DFT results

[DFT (r2SCAN)] Rb3NbO4 [I-42m], +4.5% biaxial strain in the (100) plane: E_strain = 9.588 meV per atom, average of the two in-plane principal stresses (tension taken as positive) = 1.428 GPa
[DFT-PBEsol] HfTa2NbC3 [No. 160]: formation energy from the elements = -0.63 eV per atom
[rev-vdW-DF2] SrRhAs [No. 198] (remark: doubtful: it includes the strain energy of another functional's geometry): formation energy from the elements = -0.87 eV per atom
[TM] In8Se3 [No. 166]: computed E_gap = 0.00 eV
[rev-vdW-DF2] CO2-III [Cmce], at 4 GPa: CBM effective mass = 1.31 m_0
[WC] Mn5Rh [Amm2]: electronic density of states near the Fermi level (within about 0.2 eV) = 1.218 states/eV per atom
[DFT (r2SCAN)] Al5NAs2Sb2 [No. 8], at 1 GPa: electronic density of states near the Fermi level (within about 0.2 eV) = 0.065 states/eV per atom
[PBEsol+D3] Mg3Cd2ZnTe6 [P-4m2] (remark: doubtful: it includes the strain energy of another functional's geometry): formation energy from the elements = -0.51 eV per atom
[MACE-MPA-0 (machine-learned potential)] Hf3PdNi2 [No. 123]: isotropic shear modulus μ (Hill approximation) = 36.26 GPa, Hill-averaged Young's modulus = 100.1 GPa, c11 = 177.1 GPa, c12 = 111.9 GPa, c13 = 123.4 GPa, c33 = 182.6 GPa
[DFT (r2SCAN)] Cr7Al [No. 139] (remark: doubtful: the cells may be in different spin or electronic states, so their differences needn't come from the stated change): wavenumber of the lowest-lying optical phonon at the Brillouin zone centre (negative if imaginary) = 202.7 cm-1
[DFT-PBEsol] A15 V3Co, -1% [001] uniaxial strain: electronic density of states near the Fermi level (within about 0.2 eV) = 0.771 states/eV per atom, E_strain = 1.517 meV per atom, stress along the uniaxial loading direction (positive for tension) = -4.021 GPa
[hybrid DFT (HSE06)] ordered Mg0.25Cd0.25Zn0.5Se0.5S0.5 [No. 8]: CBM effective mass = 0.17 m_0
[PBEsol+DMFT] NiTa2O6 [No. 136]: computed E_gap = 3.44 eV
[WC] Cr2GaN [No. 160], ISPIN = 1: electronic density of states near the Fermi level (within about 0.4 eV) = 1.066 states/eV per atom
[DFT (LDA)] HfZr2Se6 [No. 164] (remark: doubtful: it relaxed to a cell whose proportions differ from the given one's by over 8%): mean atomic volume = 22.1 A^3/atom
[PBEsol+U] BaMn2F6 [P-31m], spins 120° spiral: largest local magnetic moment (spin contribution) = 4.231 μ_B, energy difference ΔE with respect to the FM-initialised solution = -0.023 meV per Mn atom